DFT results

Calculations on an O atom (bonded to 2 In and 1 Zn at 1.87 to 2.10 Å) in low-density a-InGaZnO$_4$ model with ρ = 4.75 g·cm⁻³ (undefected host, quenched structure no. 7) with LAK on r2SCAN geometries (remark: such values missed their lab check; a learned potential made the glass) yield a ¹⁷O QCC (C_Q) of 4.17 MHz.